{"compound": "SnGeSe₃", "space_group": "P2₁/c", "system": "isolated sheet, 1 layer thick", "method": "r²SCAN+rVV10", "IP [eV]": 5.55}